We ran DFT-r2SCAN on BeAu2SiSe4 [I-4, no. 82] and found that its net magnetic moment is 0.00 μB/atom.
We ran DFT-r2SCAN on In5Nb2S4 [P-3m1, no. 164] and found that its volume is 22.8 Å³/atom.
When In3Ta2O6 [C2/m, no. 12] is calculated with r²SCAN+rVV10, the volume is 16.0 Å³/atom.
When CaNpO4 [Cmmm] is calculated with r²SCAN+U, the formation energy is -3.17 eV/atom.
We ran DFT-r2SCAN on Li2CuVS4 [P222, no. 16] and found that its volume is 22.7 Å³/atom.
We ran DFT-r2SCAN on AgO2 [P4_2/mnm, no. 136] and found that its volume is 11.6 Å³/atom.
We ran DFT-r2SCAN on ZnBeTe2 [P-4m2, no. 115] (temperature: 300) and found that its lattice thermal conductivity along c at 300 K by the Boltzmann equation in r2SCAN is 17.71 W/(m K).
When Li2HgSnTe4 [I-42m, no. 121] (temperature: 600, bands: hse06, carriers: electrons, doping: 19) is calculated with perturbation theory (r²SCAN), the electronic permittivity, as AMSET was given it is 8.2.
We ran r²SCAN+D4 on the (10-14) surface of Hf2C [R-3m, no. 166] and found that its work function is 3.73 eV.
When Au4SiSe4 [I-42m, no. 121] (temperature: 900, bands: hse06, carriers: holes, doping: 19) is calculated with strained cells' stresses (r²SCAN+rVV10), the longitudinal modulus, as AMSET was given it is 58 GPa.
When the (111) surface of SrLa2O4 [Fd-3m, no. 227] is calculated with DFT-r2SCAN, the surface energy is 1.04 J/m2.
We ran DFT-PBEsol on CsHo2Te3 [R3m, no. 160] and found that its volume is 33.7 Å³/atom.
When Mo3O3N [P63/m] is calculated with DFT-r2SCAN, the volume is 12.1 Å³/atom.
When W3Se2S4 [P-3m1, no. 164] is calculated with r²SCAN+D4, the density is 8.11 g/cm³ and the energy above competing phases is 12 meV/atom.
We ran DFT-r2SCAN on Si17C18 [R3, no. 146] and found that its formation energy is -0.24 eV/atom.
When Rb2Si4O9 [P-1] is calculated with DFT-r2SCAN, the bulk modulus is 26 GPa.